First-principles data

[the Bethe-Salpeter equation for an X-ray absorption spectrum (on r2SCAN's bands)] Li5PSe4Cl2 (Cm, no. 8): Cl K-edge XANES first-peak cross section (BSE) = 0.22 Mb